First-principles data

Crystal & System & Method & Remark & Energy of the transition state less that on the clean surface, both relative to the gas [eV] \\
\hline
the reaction Ir(EtCp)(cod)* → Ir(cod)* + (EtCp)* on Ir(111) precovered with 0.6 (EtCp) per nm² & 1.61 nm² cell, cod: 1,5-cyclooctadiene & rev-vdW-DF2 & this method missed its lab check on clean surfaces' barriers; a lower path, on which other bonds change too, may exist; the saddle is mainly another motion than the bond's breaking; it binds differently on the clean surface; the clean surface's value is doubtful & 0.35 \\
reaction MoO* → Mo* + O* on Mo(110) precovered with 10.7 O per nm² & 1.12 nm² cell & optB88-vdW//rev-vdW-DF2 & the same calculation in rev-vdW-DF2 missed its lab check on clean surfaces' barriers; the layer has a lower arrangement that the search missed; the saddle has no imaginary mode on a rigid slab; the layer rearranges into a higher form than its reference, and a lower one may exist & 1.80 \\
the reaction SiCl4* → SiCl3* + Cl* on Ni/Si-terminated NiSi(111) precovered with 2.6 Si per nm² & 1.16 nm² cell & RPBE//rev-vdW-DF2 & it binds differently on the clean surface & 0.06 \\
reaction RuCp2* → Ru(Cp)* + (Cp)* on Ru(0001) precovered with 5.0 O per nm² & 1.59 nm² cell & r2SCAN+rVV10//rev-vdW-DF2 & the same calculation in rev-vdW-DF2 missed its lab check on clean surfaces' barriers; DFT didn't follow the whole path; the clean surface's value is doubtful & 0.33 \\